Simulation summary

We ran r²SCAN + spin-orbit coupling on hexagonal CaMn₂Ga₉ (P6/mmm, hexagonal) and found that its MAE/V is -0.023 MJ/m³ and its magnetic anisotropy energy (MAE) is -0.016 meV per magnetic atom.
When hexagonal Nb₆FeAs₂ (P-62m, hexagonal) is calculated with r²SCAN + spin-orbit coupling, the MAE/V is 0.17 MJ/m³ and the magnetic anisotropy energy (MAE) is 0.16 meV per magnetic atom.
When tetragonal WMnIr₂ (P4/mmm, tetragonal) is calculated with r²SCAN + spin-orbit coupling, the MAE/V is -1.57 MJ/m³ and the magnetic anisotropy energy (MAE) is -0.55 meV per magnetic atom.
We ran r²SCAN + spin-orbit coupling on orthorhombic V₄Mn₃Ni (Pmmm, orthorhombic) and found that its MAE/V is 0.35 MJ/m³ and its magnetic anisotropy energy (MAE) is 0.032 meV per magnetic atom.
We ran r²SCAN + spin-orbit coupling on monoclinic Cr₂Ru₃Ir₃ (Pm, monoclinic) and found that its MAE/V is 0.53 MJ/m³ and its magnetic anisotropy energy (MAE) is 0.18 meV per magnetic atom.
We ran r²SCAN + spin-orbit coupling on Fe6NiP4 (P-6m2) and found that its MAE/V is 0.21 MJ/m³ and its magnetic anisotropy energy (MAE) is 0.027 meV per magnetic atom.
When tetragonal Sc₂VInC (P4/mmm, tetragonal) is calculated with r²SCAN + spin-orbit coupling, the MAE/V is -0.071 MJ/m³ and the magnetic anisotropy energy (MAE) is -0.038 meV per magnetic atom.
When monoclinic Ni₅Pt₄Cu (C2/m, monoclinic) is calculated with r²SCAN + spin-orbit coupling, the MAE/V is 0.11 MJ/m³ and the magnetic anisotropy energy (MAE) is 0.018 meV per magnetic atom.
When trigonal Fe₃Al₂Si (P-3m1, trigonal) is calculated with r²SCAN + spin-orbit coupling, the MAE/V is 1.19 MJ/m³ and the magnetic anisotropy energy (MAE) is 0.17 meV per magnetic atom.
We ran r²SCAN + spin-orbit coupling on monoclinic Sr₂CrF₈ (C2/m, monoclinic) and found that its MAE/V is 0.14 MJ/m³ and its magnetic anisotropy energy (MAE) is 0.14 meV per magnetic atom.
We ran r²SCAN + spin-orbit coupling on tetragonal Ni₆SnTe₂ (I4mm, tetragonal) and found that its MAE/V is 0.020 MJ/m³ and its magnetic anisotropy energy (MAE) is 0.0085 meV per magnetic atom.
When Sc3MnNi8 (R3m) is calculated with r²SCAN + spin-orbit coupling, the MAE/V is -0.023 MJ/m³ and the magnetic anisotropy energy (MAE) is -0.023 meV per magnetic atom.
We ran r²SCAN + spin-orbit coupling on tetragonal Zr₃Mn₂Cu (P4/mmm, tetragonal) and found that its MAE/V is 0.47 MJ/m³, its magnetic anisotropy energy (MAE) is 0.16 meV per magnetic atom, its μ₀H_a is 2.4 T, its magnetic hardness parameter κ is 1.54 and its upper bound on (BH)_max is 49 kJ/m³.
We ran r²SCAN + spin-orbit coupling on trigonal GdScCCl₂ (P3m1, trigonal) and found that its MAE/V is -0.52 MJ/m³ and its magnetic anisotropy energy (MAE) is -0.33 meV per magnetic atom.
We ran r²SCAN + spin-orbit coupling on tetragonal V₅WRu₄ (P4/mmm, tetragonal) and found that its MAE/V is 0.025 MJ/m³ and its magnetic anisotropy energy (MAE) is 0.0072 meV per magnetic atom.
When tetragonal CoNi₂ZnN (P4/mmm, tetragonal) is calculated with r²SCAN + spin-orbit coupling, the MAE/V is 0.17 MJ/m³, the magnetic anisotropy energy (MAE) is 0.056 meV per magnetic atom and the μ₀H_a is 1.1 T.
We ran r²SCAN + spin-orbit coupling on Fe2Rh9Pd (P4/mmm) and found that its MAE/V is -0.37 MJ/m³ and its magnetic anisotropy energy (MAE) is -0.19 meV per magnetic atom.
We ran r²SCAN + spin-orbit coupling on orthorhombic MgMnB₄ (Cmmm, orthorhombic) and found that its MAE/V is 0.010 MJ/m³ and its magnetic anisotropy energy (MAE) is 0.0034 meV per magnetic atom.
When Mn2Ni2IrPtAl2 (P-4m2) is calculated with r²SCAN + spin-orbit coupling, the MAE/V is -0.49 MJ/m³ and the magnetic anisotropy energy (MAE) is -0.081 meV per magnetic atom.
We ran r²SCAN + spin-orbit coupling on orthorhombic Fe₆Rh₅Pd (Immm, orthorhombic) and found that its MAE/V is 0.024 MJ/m³ and its magnetic anisotropy energy (MAE) is 0.0040 meV per magnetic atom.
When orthorhombic MnNiZn (Imm2, orthorhombic) is calculated with r²SCAN + spin-orbit coupling, the MAE/V is 0.65 MJ/m³, the magnetic anisotropy energy (MAE) is 0.077 meV per magnetic atom, the μ₀H_a is 1.2 T, the magnetic hardness parameter κ is 0.69 and the upper bound on (BH)_max is 344 kJ/m³.
When HfVF6 (C2/m) is calculated with r²SCAN + spin-orbit coupling, the MAE/V is 0.0057 MJ/m³ and the magnetic anisotropy energy (MAE) is 0.0047 meV per magnetic atom.
We ran r²SCAN + spin-orbit coupling on tetragonal V₄Mo₃Mn (P4/mmm, tetragonal) and found that its MAE/V is -0.29 MJ/m³ and its magnetic anisotropy energy (MAE) is -0.067 meV per magnetic atom.
We ran r²SCAN + spin-orbit coupling on tetragonal Fe₅Ni₂Pt (I4/mmm, tetragonal) and found that its MAE/V is 0.95 MJ/m³, its magnetic anisotropy energy (MAE) is 0.082 meV per magnetic atom, its μ₀H_a is 1.2 T, its magnetic hardness parameter κ is 0.55 and its upper bound on (BH)_max is 772 kJ/m³.
When orthorhombic Ti₂In (Cmcm, orthorhombic) is calculated with r²SCAN + spin-orbit coupling, the MAE/V is 0.16 MJ/m³ and the magnetic anisotropy energy (MAE) is 0.028 meV per magnetic atom.
When MnGeI4 (C2/m) is calculated with r²SCAN + spin-orbit coupling, the MAE/V is 0.016 MJ/m³ and the magnetic anisotropy energy (MAE) is 0.021 meV per magnetic atom.
When CaMn3N3 (P21/m) is calculated with r²SCAN + spin-orbit coupling, the MAE/V is 0.17 MJ/m³ and the magnetic anisotropy energy (MAE) is 0.029 meV per magnetic atom.
When tetragonal Mn₂Ni₉As (P4/mmm, tetragonal) is calculated with r²SCAN + spin-orbit coupling, the MAE/V is 0.33 MJ/m³, the magnetic anisotropy energy (MAE) is 0.027 meV per magnetic atom, the μ₀H_a is 0.76 T, the magnetic hardness parameter κ is 0.59 and the upper bound on (BH)_max is 232 kJ/m³.
When monoclinic Sr₂MnN₂ (C2/m, monoclinic) is calculated with r²SCAN + spin-orbit coupling, the MAE/V is 0.024 MJ/m³ and the magnetic anisotropy energy (MAE) is 0.014 meV per magnetic atom.
We ran r²SCAN + spin-orbit coupling on tetragonal Ba₃Fe₂O₅Te (P4/mmm, tetragonal) and found that its MAE/V is -0.36 MJ/m³ and its magnetic anisotropy energy (MAE) is -0.22 meV per magnetic atom.
When trigonal Cs₂GdYS₄ (P-3m1, trigonal) is calculated with r²SCAN + spin-orbit coupling, the MAE/V is 0.013 MJ/m³ and the magnetic anisotropy energy (MAE) is 0.019 meV per magnetic atom.
When tetragonal Sc₅Co₄In (P4/mmm, tetragonal) is calculated with r²SCAN + spin-orbit coupling, the MAE/V is -0.067 MJ/m³ and the magnetic anisotropy energy (MAE) is -0.018 meV per magnetic atom.